Simulation summary

When the (11-20) surface of Ga2NP (space group P3m1) (7.1 Å film) is calculated with optB88-vdW (remark: doubtful: it includes the strain energy of another functional's geometry), the E$_{surf}$ is 0.52 J/m^2. When a free-standing 2D crystal of monoclinic Sn$_{2}$Ge$_{2}$S$_{3}$Te (space group Pm, #6) (1L nanosheet) is calculated with LDA (remark: doubtful), the ionization potential is 4.84 eV. When La substituting for Ca in cotunnite-type CaH2 (space group Pnma) (1 in 8) is calculated with HSEsol (remark: doubtful), the net spin magnetic moment per cell is 0.500 Bohr magnetons and the highest spin moment of any atom is 0.095 Bohr magnetons. When a neutral Zr vacancy (site 2 of 2) in HfZr2Ti2N5 (space group Cm) (30-atom cell) is calculated with r2SCAN, the electronic density of states near the Fermi level (within about 0.4 eV) is 0.271 states/eV per atom. When arsenic replacing germanium (site 4 of 4) in trigonal SnGeSi (space group P3m1, #156) (dopant: As, 8.33%) is calculated with PBE+D3 (remark: doubtful), the net spin magnetic moment per cell is 0.005 Bohr magnetons and the highest spin moment of any atom is 0.000 Bohr magnetons. When Cd substituting for Li in LiCaIrH6 (space group F-43m) (1 in 4) is calculated with PBE (remark: doubtful), the net spin magnetic moment per cell is 0.298 Bohr magnetons and the highest spin moment of any atom is 0.075 Bohr magnetons. When the (100) surface plane of CaPbB4C4 (space group I422) (5.4 Å film) is calculated with PBE, the mean distance to the closest neighbouring atom is 1.682 Å, the slab thickness between the outermost nuclei is 4.234 Å and the shortest interatomic contact is 1.433 Å. We ran PBEsol on germanium replacing aluminum (site 2 of 2) in trigonal GaAlN$_{2}$ (space group P3m1, #156) (1 out of 8) and found that its a-axis lattice constant is 3.162 Å, its c-axis length is 10.24 Å, its average nearest-neighbor distance at the 4-coordinate dopant site is 1.957 Å and its per-atom volume change ΔV/V$_{0}$ is 1.590 %. When a (10$\bar{1}$0)-oriented surface of trigonal Ti$_{3}$CN$_{2}$ (space group P$\bar{3}$m1, #164) (10.4 Å slab) is calculated with PBEsol, the electronic density of states near the Fermi level (within about 0.2 eV) is 0.392 states/eV per atom. We ran SevenNet-0 (machine-learned potential) on orthorhombic Sr$_{5}$CaSnGeO$_{2}$ (space group Amm2, #38) and found that its v$_{t}$ (polycrystal) is 2.252 km/s and its elastic Debye temperature θ$_{D}$ is 251.3 K. When a (11$\bar{2}$0)-oriented surface of rhombohedral perovskite cesium germanium bromide (4.0 Å slab) is calculated with PBE+D3, the ionization potential is 5.75 eV. We ran PBEsol on a (001)-oriented surface of monoclinic TiGe$_{2}$O$_{6}$ (space group C2, #5) (5.9 Å slab) and found that its ionization potential is 7.81 eV. We ran HSE06@PBE on a (11$\bar{2}$0)-oriented surface of trigonal BiYO$_{3}$ (space group P3m1, #156) (7.5 Å slab) and found that its ionization potential is 5.25 eV. We ran PBE on a (10$\bar{1}$0)-oriented surface of hexagonal lithium zinc antimonide (space group P6$_{3}$mc, #186) (7.7 Å slab) and found that its electron affinity χ is 3.77 eV. We ran PBE+D3 on a (0001)-oriented surface of quartz (silica) (space group P3$_{2}$21, #154) (9.1 Å slab) and found that its ionization potential is 8.34 eV. In experiments on SiO2 (amorphous), the ionisation energy is 9.4 eV. When hafnium replacing zirconium in tetragonal ZrTiN$_{2}$ (space group P4/mmm, #123) (dopant: Hf, 25%) is calculated with PBEsol, the a-axis lattice constant is 3.114 Å, the c-axis length is 4.391 Å, the average nearest-neighbor distance at the 6-coordinate dopant site is 2.178 Å and the per-atom volume change ΔV/V$_{0}$ is -0.587 %.